Computed values

Within WC, a 2D sheet of SnO (+1% uniaxial strain along a shortest lattice vector) is found to have a conduction band minimum below the vacuum level of 2.3 eV. Within GGA-PBEsol, a 2D sheet of Hf2ZrS2Se4 is found to have a conduction band minimum below the vacuum level of 5.1 eV.